Calculated properties

cubic HfSrF6 (space group Fm-3m) (relaxed from Fm-3m) was studied in PBEsol (remark: without LO-TO splitting), where its maximum zone-center phonon frequency (no LO-TO splitting) equals 620 cm-1. orthorhombic Al4Ga3InLa2 (space group Amm2) (-1.6% [001] uniaxial strain) was studied in r2SCAN (remark: without LO-TO splitting), where its maximum zone-center phonon frequency (no LO-TO splitting) equals 290 cm-1. trigonal GeSi2C3 (space group P3m1) was studied in PBEsol (remark: without LO-TO splitting), where its maximum zone-center phonon frequency (no LO-TO splitting) equals 903 cm-1. Within r2SCAN, tetragonal Ag2MgSiSe4 (space group I-42m) (+3% [001] uniaxial strain) (remark: without LO-TO splitting) is found to have a maximum zone-center phonon frequency (no LO-TO splitting) of 415 cm-1. Within r2SCAN, rhombohedral ordered Ge1.5Sn1.5C (space group R3m) (remark: without LO-TO splitting) is found to have a maximum zone-center phonon frequency (no LO-TO splitting) of 740 cm-1. Within rVV10, Hf4TiS6Se4 (space group P3m1) (remark: without LO-TO splitting) is found to have a maximum zone-center phonon frequency (no LO-TO splitting) of 316 cm-1. Within HSE06+D3, monoclinic ordered In0.5Al0.5Cl3 (space group C2) (under biaxial strain of -0.5% in the (001) plane) (remark: without LO-TO splitting) is found to have a maximum zone-center phonon frequency (no LO-TO splitting) of 382 cm-1. Within MACE-MPA-0 (machine-learned potential), orthorhombic AgPdZr4 (space group Cmmm) (remark: without LO-TO splitting) is found to have a maximum zone-center phonon frequency (no LO-TO splitting) of 208 cm-1. orthorhombic Cu4CdCaO6 (space group Pmm2) (under biaxial strain of -3% in the (100) plane) was studied in PET-OMAD-S (machine-learned potential) (remark: without LO-TO splitting), where its maximum zone-center phonon frequency (no LO-TO splitting) equals 618 cm-1. Within rVV10, monoclinic BaGe2Br6 (space group C2/m) (constrained to the PbGe2Br6 lattice) (remark: without LO-TO splitting) is found to have a maximum zone-center phonon frequency (no LO-TO splitting) of 173 cm-1. rhombohedral In2ZnSiO6 (space group R3) was studied in r2SCAN (remark: without LO-TO splitting), where its maximum zone-center phonon frequency (no LO-TO splitting) equals 712 cm-1. monoclinic Zn2CdMgSe2S2 (space group C2) (under biaxial strain of -1.5% in the (001) plane) was studied in PBEsol (remark: without LO-TO splitting), where its maximum zone-center phonon frequency (no LO-TO splitting) equals 364 cm-1. Within MEAM (force field), L12 Cu3Pt (under biaxial strain of +2.4% in the (001) plane) (remark: without LO-TO splitting) is found to have a maximum zone-center phonon frequency (no LO-TO splitting) of 200 cm-1. tetragonal Pb7Pd5 (space group I4mm) was studied in r2SCAN (remark: without LO-TO splitting), where its maximum zone-center phonon frequency (no LO-TO splitting) equals 148 cm-1. hexagonal AlAu (space group P-6m2) was studied in HSE12s (remark: without LO-TO splitting), where its maximum zone-center phonon frequency (no LO-TO splitting) equals 229 cm-1. Ti3Ir2NiInAl2 (space group Amm2) was studied in SevenNet-l3i5 (machine-learned potential) (remark: without LO-TO splitting), where its maximum zone-center phonon frequency (no LO-TO splitting) equals 345 cm-1.